Computed values

* Pt2Ni2AgIrAl6 (I4mm): PET-OMat-S (machine-learned potential) (remark: doubtful: the cell and its end members may not have kept one structure) excess enthalpy over a mechanical mixture of P4mm PtNiAgAl3 and P4mm PtNiIrAl3 14.21 meV per atom